First-principles data

4H-SiC [P63mc], Ga on Si's site, 4H polytype, hexagonal (h) Si site, charge -1, no free-carrier scattering, 1e20 defects/cm³ by PBEsol (partly with r²SCAN force constants) + T-matrix and Boltzmann transport (remark: the same calculation in r2SCAN missed its lab check on dopants that give free carriers; the defect's scattering is probably a little low; from a small supercell, whose images affect the defect strongly) → average rate of phonon scattering by defects at 2 THz 0.25 ns⁻¹, average rate of phonon scattering by defects at 3 THz 2.0 ns⁻¹, average rate of phonon scattering by defects at 4 THz 13 ns⁻¹, average rate of phonon scattering by defects at 6 THz 290 ns⁻¹, average rate of phonon scattering by defects at 8 THz 76 ns⁻¹, average rate of phonon scattering by defects at 12 THz 66 ns⁻¹